Simulation summary

The (V(As) + C(As)) complex in zincblende GaAs (total magnetic moment 0 μB for q = 0 and 1 μB for q = -1, metastable configuration at q = 0) was studied in DD-r²SCAN (remark: one charge is never the lowest (negative U); such values missed their lab check), where its emission FWHM at 0 K for hole capture in charge state -1 equals 0.13 eV.
P substituting for C at the 90° C-core basal Shockley partial in SiC (P6_3mc) (4H polytype, Burgers vector 1/3⟨1-100⟩, line along ⟨11-20⟩, glide plane (0001), core structure: glide set, with the double-period reconstruction, one defect per 12.3 Å of line) was studied in HSE06 on r²SCAN geometries (remark: the same calculation in r2SCAN missed its lab check in Si), where its defect–dislocation interaction energy at defect charge q = +1, with attraction counted as positive equals 1.79 eV.
Within r²SCAN+rVV10, Rh_1 on Re(0001) (remark: this method missed its lab check on metal adatoms) is found to have an E_ads (vs. isolated atom, negative = bound) of -5.378 eV.
Within hybrid DFT (HSE06), Mg on B's site in h-BN (P63/mmc) (at the measured lattice, charge +1, spin 1, about C3v symmetry, nucleus: B with 3 N at 1.44 Å, 3.75 Å from the atom with the most spin, mean of 6 alike) is found to have a ¹¹B quadrupolar coupling constant C_Q of 3.73 MHz, an EFG asymmetry (V_xx − V_yy)/V_zz of 0.04, a net spin within the atom's Voronoi cell of 0.003 electrons, a local s-channel spin population (PAW-sphere projection) of 0.001 electrons and a p-orbital spin population in the atom's PAW sphere of 0.002 electrons.
Within ωB97X-D3(BJ), gas-phase abstraction from IrH(PF3)4 by CH3 to form Ir(PF3)4 and CH4 is found to have a ΔS_rxn at 298 K and 1 bar of -3.1 J/(mol K) and a zero-point energy correction to the reaction enthalpy of 17.4 kJ mol⁻¹.
Within ωB97M-V/SMD//B3LYP-D4, HF2⁻-induced Si-H bond rupture in the SiH2(GeH3)-H cluster of SiGe, with NH4⁺, in water (with 3 extra water molecules treated explicitly, 1 mol L⁻¹ preassembled etchant, via an associative pathway) (remark: this method missed its lab check) is found to have a gas-phase ΔE_el part of the activation Gibbs energy at 25 °C of 15.6 kJ mol⁻¹, a continuum solvation contribution to the Gibbs energy of activation at 25 °C of 12.5 kJ mol⁻¹, a ZPE contribution to ΔG‡ at 25 °C of 1.4 kJ mol⁻¹, a thermal enthalpy component of the free energy barrier at 25 °C of 0.7 kJ mol⁻¹ and an entropic contribution (−TΔS‡) to the Gibbs free energy of activation at 25 °C of 46.7 kJ mol⁻¹.
Pt(Ta) in orthorhombic Ta3N5 (occupying 8f with 6 N neighbours at an average 2.09 Å) was studied in DD-RSH-CAM (remark: a further charge may be stable), where its highest stable defect charge state equals 3 e.
The etch step *Sn + *OH + HBr(g) → *Sn-Br + H2O(g) (HBr turning OH into H2O; once the site has reacted with 1 HBr) on adsorbate-free rutile SnO2(110) (1.29 nm² slab model) was studied in HSE06-D3(BJ)//r²SCAN+rVV10 (remark: not checked against measurements; a better way to the gas may need less; no saddle was found; sensitive to the slab's thickness), where its overall reaction barrier, taken as the greatest climb from any state to a later one on the energy profile including desorption equals 2.06 eV.
A Si dangling bond (backed by three Si, a centre of the Pb family) near the interface of Si(001)/SiO2 interface (0.9 Å into the Si from interface 1, total charge 0, reaction: Si-F + H2O → Si-OH + HF) was studied in RPBE (remark: one path at one site in one model; not checked against measurements), where its transition-state energy relative to the isolated neutral passivated site and gas-phase H2O equals 1.69 eV.
the surface reaction SiCl2CH3(a) → SiClCH3(a) + Cl(a) on the Si termination of HfSi(210) (unit cell axes b < c < a) was studied in harmonic transition-state theory on rev-vdW-DF2 (remark: this method missed its lab check on barriers), where its lg(k_fwd/s⁻¹) at 200 °C equals 12.1, its lg(k_fwd/s⁻¹) at 300 °C equals 12.3, its lg(k_fwd/s⁻¹) at 400 °C equals 12.4 and its log10 of the backward rate constant in site⁻¹ s⁻¹ at 300 °C and unit coverages equals 9.9.
Within DFT (r2SCAN), an In atom (bonded to 5 O; to 6 O without the defect; 3.97 Å from the defect) at an O vacancy holding one H (charge +1; as H on metal; the missing O was bonded to 1 In, 1 Ga and 2 Zn; nearest metals In at 2.0 Å, Zn at 2.1 Å, Zn at 2.3 Å, Ga at 2.5 Å and In at 3.6 Å) in a-In–Ga–Zn–O with cation ratio In:Ga:Zn = 3:2:1 (remark: such values missed their lab check, which had only other elements; a learned potential made the glass; includes a lasting rearrangement of the glass; the sign means little, as η is near 1) is found to have a ¹¹⁵In quadrupolar coupling constant C_Q of 98 MHz and an electric-field-gradient (EFG) asymmetry η of 0.99.
A vanadium-on-Y substitution in cubic Y2O3 (Ia-3) (Y site with 6 O ligands, mean bond length 2.28 Å, net spin moment 2 μB when the charge is 0 and 3 μB when it is -1) was studied in DFT (r2SCAN) (remark: the host also self-traps holes; such values missed their lab check), where its emission FWHM at 0 K for hole capture in charge state -1 equals 0.58 eV.